Computed values

r2SCAN gives Ni3RuGa4 in P4/mmm a Ga 4p electron count per atom (filled states) of 2.3 and a centroid of the occupied Ga 4p PDOS (E<sub>F</sub> = 0) of -4.69 eV.